First-principles data

## HfTiO4 (space group P-421m), (100) surface, 7.1 Å film
PBE results
calculated energy band gap: 2.6 eV
experiment: HfTiO4 (orthorhombic, Pbcn): optical gap 3.42 eV (film, annealed, indirect allowed transition, XPS Hf:Ti 0.38:0.62, optical absorption)